First-principles data

Formula  Case  Theory  Remark  Integrated IR absorption intensity per cell, summed over both in-plane polarisations [km/mol]
amorphous SiO₂ with 4.1 OH/nm²  band of the Hf-O stretch of OH bonded to Hf (one mode per cell) at the reacting site after the step (O)2Hf(NEtMe)2* + H2O → (O)2Hf(NEtMe)(OH)* + HNEtMe (earlier: Hf(NEtMe)4 binds at O-H and loses NEtMe as HNEtMe, then the grafted group loses NEtMe as HNEtMe to another O-H), 1.5 nm² cell  PBEsol  not checked against measurements; one small patch, and a learned potential made the glass; the product may have lower forms; less sure, as it couples to atoms that were held; rough, from few k-points  10